| Compound | System | Functional | Remark | Result |
|---|---|---|---|---|
| the reaction Al(MeCp)I* → AlI* + (MeCp)* on Al-terminated D023-ZrAl3(110) | - | harmonic transition-state theory on optB88-vdW//rev-vdW-DF2 | the same calculation in rev-vdW-DF2 missed its lab check on barriers | log₁₀ of the forward rate constant kf (s⁻¹) at 200 °C 8.0; log₁₀ of the forward rate constant kf (s⁻¹) at 300 °C 8.7; log₁₀ of the forward rate constant kf (s⁻¹) at 400 °C 9.3; log10 of the backward rate constant in site⁻¹ s⁻¹ at 300 °C and unit coverages 10.5 |
| gaseous RuOCl2 | name: dichlorooxoruthenium | G0W0@ωB97X-D3(BJ)//ωB97X-D3(BJ) | not checked against measurements; a ground state's spin is unsure | binding energy of the occupied level numbered 1 from the HOMO, degenerate sets counted once 10.1 eV; binding energy of the occupied level numbered 2 from the HOMO, degenerate sets counted once 10.3 eV; binding energy of the occupied level numbered 3 from the HOMO, degenerate sets counted once 11.9 eV; binding energy of the occupied level numbered 4 from the HOMO, degenerate sets counted once 12.5 eV; binding energy of the occupied level numbered 5 from the HOMO, degenerate sets counted once 13.1 eV; binding energy of the occupied level numbered 6 from the HOMO, degenerate sets counted once 13.1 eV |
| amorphous GeO2 | reaction Ge-O + HBr → Ge-Br + H-O of one molecule with one Ge-O bond, at one 1.74 Å bond picked for a low transition state, with the attacked Ge bonded to 4 O, and the leaving O to 2 Ge at an angle of 131° to the bond, at the transition state | r2SCAN+rVV10 | a learned potential made the glass; the attacked bond doesn't fully break; a higher saddle may lie on the way | Bader charge on Ge at the site of attack 2.49 e; AIM charge on the departing oxygen atom -1.26 e; q_Bader(Br of the molecule) -0.50 e; partial charge (Bader) on the transferred H 0.49 e |
| hydroxylated α-Al2O3(0001) (15.3 bridging OH/nm²) | band of the skeletal bend at C bonded to O and Ru (mixed with the skeletal bend at C bonded to three C and Ru; skeletal bend at Ru bonded to six C and O; the 3rd highest in wavenumber of 3 such; one mode per cell) at the reacting site after the step Ru(dmbd)(CO)3 → Ru(dmbd)(CO)2* + CO (dmbd = 2,3-dimethylbutadiene), in-plane cell area of 1.4 nm² | PBEsol | such values missed their lab check in r2SCAN+rVV10; the product may have lower forms; less sure, as it couples to atoms that were held | harmonic vibrational frequency 417 cm⁻¹ |
| CH2NH2(ads) → CH2(ads) + NH2(ads) on mixed-terminated (Co/Si) CoSi2(110) | - | harmonic transition-state theory on r2SCAN+rVV10//rev-vdW-DF2 | the same calculation in rev-vdW-DF2 missed its lab check on barriers | log₁₀ of the forward rate constant kf (s⁻¹) at 200 °C 3.2; log₁₀ of the forward rate constant kf (s⁻¹) at 300 °C 5.0; log₁₀ of the forward rate constant kf (s⁻¹) at 400 °C 6.3; log10 of the backward rate constant in site⁻¹ s⁻¹ at 300 °C and unit coverages -4.6 |
| Si32P4O74 model of phosphosilicate glass with one phosphorus atom per eight silicon atoms | reaction P-O + HBr → P-Br + H-O of one molecule with one P-O bond, one representative bond, r = 1.56 Å, attacked atom P (neighbors O ×4), leaving atom O (neighbors P ×1, Si ×1, bond angle 127°) | r2SCAN on r2SCAN+rVV10 geometries | not checked against measurements; the glass is a bond-switching model | initial-state energy (molecule next to the bond) referenced to the free gas and the bare glass 0.10 eV |
| HF adsorbed on Ir(100) | - | optB88-vdW//rev-vdW-DF2 | the same calculation in rev-vdW-DF2 missed its lab check | ΔE_ads (negative for stable adsorption) -0.20 eV |
| two-step thermal ALD of Co on Co(0001), with a Co(CO)3(NO) dose followed by a 1,3-cyclohexadiene dose | doses: 10 Pa for 2 s then 100 Pa for 10 s, with 5 s purges, chd: 1,3-cyclohexadiene | a mean-field microkinetic model on r2SCAN+rVV10//rev-vdW-DF2 (worse than guessing on published processes) | this model missed its lab check; the model has no sink for the precursor's carbon, so any that stays limits growth; saturation is unsure, as dense layers rebuild the surface; unlimited, CVD-like growth from an endless supply of gas, with solid C favoured; the cycles swing, perhaps falsely, and their mean is taken | net growth per cycle of cobalt at a deposition temperature of 200 °C 3.9 atoms/nm² |